{"compound": "In3PdZr12", "space_group": "P4/mmm", "system": "Ti substituting for Zr (site 3 of 5), 4.17% Ti substitution", "method": "DFT (r2SCAN)", "remark": "doubtful: the cells may differ in a second way, such as a distortion that only some of them made, so their differences needn't come from the stated change", "lattice constant a [Å]": 4.430, "lattice constant c [Å]": 17.65, "mean distance from the doped site to its 12 nearest neighbours [Å]": 3.106, "change in volume per atom [%]": -0.821}
{"compound": "Pd14MnNb", "space_group": "P4/mmm", "system": "In substituting for Pd (site 1 of 5), on 1 of 28 sublattice sites", "method": "DFT (PBEsol)", "lattice constant a [Å]": 5.510, "lattice constant c [Å]": 7.763, "mean distance from the doped site to its 12 nearest neighbours [Å]": 2.790, "change in volume per atom [%]": 0.846}